DFT results

With r²SCAN, we obtain for an In atom (bonded to 6 O at 2.08 to 2.27 Å) in amorphous In-Ga-Zn-O (In:Ga:Zn = 4:1:1) (no defects, quench #3) (remark: such values missed their lab check, which had only other elements; a learned potential made the glass) a quadrupole coupling constant C_Q of ¹¹⁵In of 92 MHz and an electric field gradient asymmetry parameter of 0.66.

Calculations on the gas-phase dissociative ionization e⁻ + Si(nBu)Cl2 → Si(nBu)Cl⁺ + Cl + 2 e⁻ with PBE0-D3(BJ)//ωB97X-D3(BJ) (remark: not checked against measurements) yield a thermochemical threshold at 0 K of 11.21 eV.

With LAK, we obtain for TiAl3-type Ga₃Nb (after r2SCAN structural relaxation) a ballistic conductance per unit area across the (001) plane of 0.141 ×10¹⁵ S/m², a ballistic conductance per unit area across the (100) plane of 0.120 ×10¹⁵ S/m², a ballistic conductance per unit area across the (110) plane of 0.119 ×10¹⁵ S/m², a ballistic conductance per unit area across the (101) plane of 0.128 ×10¹⁵ S/m² and a ballistic conductance per unit area across the (111) plane of 0.124 ×10¹⁵ S/m².

Calculations on Ge–H bond rupture by F⁻(aq) in the Ge model cluster GeH₂(GeH₃)–H (with 3 extra water molecules treated explicitly, 1 mol L⁻¹ etchant, direct pathway involving no adduct) with LC-ωPBE-D3(BJ)/SMD//B3LYP-D4 (remark: this method missed its lab check) yield a relative Gibbs energy of the pre-reactive complex (25 °C, separated reactants as zero) of 33.1 kJ mol⁻¹, a Gibbs free energy of activation for Ge–F bond formation, Ge–H bond cleavage and H transfer at 25 °C relative to the separated reactants of 180.3 kJ mol⁻¹ and a product-complex free energy at 25 °C, referenced to the free reactants of 61.7 kJ mol⁻¹.